DFT results

Within r²SCAN, LaPtAl (space group P-62m) is found to have an intensity reflection coefficient at 450 nm of 49 %, an intensity reflection coefficient at 550 nm of 54 %, an intensity reflection coefficient at 633 nm of 50 % and an intensity reflection coefficient at 650 nm of 52 %.

Within r²SCAN, Zr2Ni (space group C2/m) is found to have an intensity reflection coefficient at 450 nm of 55 %, an intensity reflection coefficient at 550 nm of 59 %, an intensity reflection coefficient at 633 nm of 59 % and an intensity reflection coefficient at 650 nm of 60 %.

Within r²SCAN, Ba2Ag6AuZn (space group C2/m) is found to have an intensity reflection coefficient at 450 nm of 58 %, an intensity reflection coefficient at 550 nm of 65 %, an intensity reflection coefficient at 633 nm of 67 % and an intensity reflection coefficient at 650 nm of 68 %.

Within r²SCAN, Zr2Be2Cd (space group Cmmm) is found to have an intensity reflection coefficient at 450 nm of 52 %, an intensity reflection coefficient at 550 nm of 52 %, an intensity reflection coefficient at 633 nm of 52 % and an intensity reflection coefficient at 650 nm of 52 %.

Within r²SCAN, Hf2V3Ru (space group R-3m) is found to have an intensity reflection coefficient at 450 nm of 60 %, an intensity reflection coefficient at 550 nm of 64 %, an intensity reflection coefficient at 633 nm of 69 % and an intensity reflection coefficient at 650 nm of 69 %.

Within r²SCAN, NiAs-type chromium antimonide is found to have an intensity reflection coefficient at 450 nm of 48 %, an intensity reflection coefficient at 550 nm of 51 %, an intensity reflection coefficient at 633 nm of 48 % and an intensity reflection coefficient at 650 nm of 48 %.

Y2RuF2 (space group I4/mmm) was studied in r²SCAN, where its intensity reflection coefficient at 450 nm equals 33 %, its intensity reflection coefficient at 550 nm equals 49 %, its intensity reflection coefficient at 633 nm equals 46 % and its intensity reflection coefficient at 650 nm equals 47 %.

Ag3Zn8 (space group C2/m) was studied in r²SCAN, where its intensity reflection coefficient at 450 nm equals 76 %, its intensity reflection coefficient at 550 nm equals 77 %, its intensity reflection coefficient at 633 nm equals 78 % and its intensity reflection coefficient at 650 nm equals 78 %.

HfZr2CoCu2Al3 (space group Amm2) was studied in r²SCAN, where its intensity reflection coefficient at 450 nm equals 50 %, its intensity reflection coefficient at 550 nm equals 52 %, its intensity reflection coefficient at 633 nm equals 52 % and its intensity reflection coefficient at 650 nm equals 54 %.

Within r²SCAN, Ca4InSn3 (space group Pmm2) is found to have an intensity reflection coefficient at 450 nm of 48 %, an intensity reflection coefficient at 550 nm of 49 %, an intensity reflection coefficient at 633 nm of 42 % and an intensity reflection coefficient at 650 nm of 41 %.

Within r²SCAN, Y4Rh7P6 (space group Im-3m) is found to have an intensity reflection coefficient at 450 nm of 46 %, an intensity reflection coefficient at 550 nm of 55 %, an intensity reflection coefficient at 633 nm of 47 % and an intensity reflection coefficient at 650 nm of 46 %.

Within r²SCAN, Mn6RhPt (space group P4/mmm) is found to have an intensity reflection coefficient at 450 nm of 55 %, an intensity reflection coefficient at 550 nm of 60 %, an intensity reflection coefficient at 633 nm of 61 % and an intensity reflection coefficient at 650 nm of 62 %.

Within r²SCAN, WPdB (space group Cmcm) is found to have an intensity reflection coefficient at 450 nm of 55 %, an intensity reflection coefficient at 550 nm of 60 %, an intensity reflection coefficient at 633 nm of 61 % and an intensity reflection coefficient at 650 nm of 61 %.

Within r²SCAN, Y2Ni4GeSb3 (space group P-4m2) is found to have an intensity reflection coefficient at 450 nm of 46 %, an intensity reflection coefficient at 550 nm of 49 %, an intensity reflection coefficient at 633 nm of 49 % and an intensity reflection coefficient at 650 nm of 49 %.

HfPt5Ge (space group P4/mmm) was studied in r²SCAN, where its intensity reflection coefficient at 450 nm equals 65 %, its intensity reflection coefficient at 550 nm equals 59 %, its intensity reflection coefficient at 633 nm equals 60 % and its intensity reflection coefficient at 650 nm equals 60 %.

BaCaSn2 (space group Cmcm) was studied in r²SCAN, where its intensity reflection coefficient at 450 nm equals 49 %, its intensity reflection coefficient at 550 nm equals 48 %, its intensity reflection coefficient at 633 nm equals 46 % and its intensity reflection coefficient at 650 nm equals 46 %.